Calculated properties

BaAgIBr2 [C2/m] by vdW-DF3-opt2 (remark: doubtful: it includes the strain energy of another functional's geometry) → energy of mixing from BaAgI3 and BaAgBr3 in the C2/m structure 15.51 meV/atom